DFT results

r²SCAN run on tantalum iron carbide TaFe7C in Cmmm finished: ρ = 9.01 g/cc, energy relative to competing phases = 207 meV per atom, cohesive energy of the solid = 5.30 eV atom⁻¹, electronic DOS g(EF) = 0.53 per eV per atom
r²SCAN run on barium yttrium phosphide Ba3Y2P4 in Pnnm finished: net magnetization = 0.0 μB/atom
r2SCAN+D4 run on Sb2Po2Se in R-3m finished: rigidity modulus = 18 GPa, Young modulus = 46 GPa
r2SCAN+rVV10 run on rhodium titanium sulfide RhTiS3 in P2_1/c finished: calculated bandgap = 0.0 eV
r2SCAN+rVV10 run on calcium chromium telluride CaCr2Te4 in Fd-3m finished: ρ = 5.10 g/cc, energy relative to competing phases = 169 meV per atom, cohesive energy of the solid = 3.52 eV atom⁻¹
r2SCAN+U run on yttrium titanium oxide YTi15O24 in Cm (remark: the magnetic order is undecided) finished: largest local moment = 0.70 μB, saturation magnetic polarisation Js = 0.00 T
r²SCAN run on rhodium tin germanide Rh2Sn6Ge in Pmmn finished: ρ = 7.86 g/cc, energy relative to competing phases = 50 meV per atom, cohesive energy of the solid = 4.04 eV atom⁻¹, electronic DOS g(EF) = 0.36 per eV per atom
r²SCAN run on Mn2Co3 in R-3m finished: net magnetization = 2.5 μB/atom